DFT results

We ran r2SCAN+rVV10 on Mo3Te4Se2 [P3m1] and found that its mean Bader basin volume (Mo) is 15.4 Å³, its mean Bader basin volume (Te) is 30.2 Å³ and its mean Bader basin volume (Se) is 27.4 Å³. When CsZn4(BO3)3 [P2/c, no. 13] is calculated with r2SCAN, the mean Bader basin volume (Cs) is 33.5 Å³, the mean Bader basin volume (Zn) is 10.6 Å³, the mean Bader basin volume (B) is 1.6 Å³ and the mean Bader basin volume (O) is 15.7 Å³. We ran r2SCAN on Ti$_2$Ni$_3$Rh$_3$ [Pmmm, No. 47] and found that its mean Bader basin volume (Ti) is 8.9 Å³, its mean Bader basin volume (Ni) is 12.1 Å³ and its mean Bader basin volume (Rh) is 16.1 Å³. We ran r2SCAN on CaMgAu$_2$Sb$_2$ [Pm, No. 6] and found that its mean Bader basin volume (Ca) is 13.7 Å³, its mean Bader basin volume (Mg) is 6.7 Å³, its mean Bader basin volume (Au) is 29.7 Å³ and its mean Bader basin volume (Sb) is 32.9 Å³.